DFT results

Q: What does r2SCAN give for HgCd5O6 (C2/m)?
A: The shear modulus G is 37 GPa and the E is 103 GPa.

Task: estimate the r2SCAN result for Ta5Ga3 (I4/mcm).
Answer: shear modulus G 94 GPa and E 242 GPa

Q: What does r2SCAN give for ordered Hg0.75Zn0.25S (P-43m)?
A: The shear modulus G is 18 GPa and the E is 50 GPa.

Task: estimate the r²SCAN+U result for Lu2Mo4O15 (P21/c).
Answer: shear modulus G 32 GPa and E 79 GPa

Task: estimate the r2SCAN result for LaCuIn (P-62m).
Answer: shear modulus G 31 GPa and E 82 GPa

Task: estimate the r2SCAN result for L10-ordered MnIr.
Answer: shear modulus G 151 GPa and E 369 GPa

Task: estimate the r2SCAN result for Pr2Ti3O8Br2 (Pbcn).
Answer: shear modulus G 47 GPa and E 119 GPa

Task: estimate the r²SCAN+rVV10 result for Ag16HfSn7Te16Se8 (Pm).
Answer: shear modulus G 11 GPa and E 30 GPa

Q: What does r²SCAN+U give for LiNiNbO4 (P4122)?
A: The shear modulus G is 53 GPa and the E is 138 GPa.

Q: What does r2SCAN give for Pt2Mo-type VNi2 (Immm)?
A: The shear modulus G is 95 GPa and the E is 250 GPa.

Q: What does r2SCAN give for SmMn6Sn6 (P6/mmm)?
A: The shear modulus G is 47 GPa and the E is 114 GPa.

Task: estimate the r2SCAN result for KCu2Se2 (I4/mmm).
Answer: shear modulus G 16 GPa and E 42 GPa

Q: What does r2SCAN give for ScMoB4 (Immm)?
A: The shear modulus G is 227 GPa and the E is 526 GPa.

Q: What does r2SCAN give for EuGe2-type calcium disilicide (P-3m1)?
A: The shear modulus G is 39 GPa and the E is 98 GPa.

Q: What does r2SCAN give for Mn3Ru (Cmcm)?
A: The shear modulus G is 60 GPa and the E is 154 GPa.

Task: estimate the r2SCAN result for Y2AuGa3 (P3m1).
Answer: shear modulus G 53 GPa and E 133 GPa

Q: What does r²SCAN+rVV10 give for Ca3Ga2N4 (C2/c)?
A: The shear modulus G is 73 GPa and the E is 183 GPa.

Q: What does r2SCAN give for TiVGaN (P-3m1)?
A: The shear modulus G is 122 GPa and the E is 299 GPa.

Task: estimate the r²SCAN+rVV10 result for GST-124 (R3m).
Answer: shear modulus G 22 GPa and E 54 GPa

Task: estimate the r2SCAN result for ordered In0.2Al0.8Sb (Imm2).
Answer: shear modulus G 30 GPa and E 76 GPa

Q: What does r2SCAN give for Sn5Se7 (C2/m)?
A: The shear modulus G is 16 GPa and the E is 40 GPa.

Task: estimate the r2SCAN result for ScZn2 (P6/mmm).
Answer: shear modulus G 60 GPa and E 146 GPa

Q: What does r2SCAN give for Nb36MnSi23 (Pmm2)?
A: The shear modulus G is 121 GPa and the E is 302 GPa.

Task: estimate the PBEsol result for Sc2CO (R-3m).
Answer: shear modulus G 124 GPa and E 301 GPa